DFT results

- DyCu4Ag (space group F-43m): DFT-r2SCAN interband ε2 at 0.5 eV 163, interband ε2 at 0.75 eV 54, interband ε2 at 1 eV 21, interband ε2 at 1.25 eV 9.4, interband ε2 at 1.5 eV 11, interband ε2 at 2 eV 22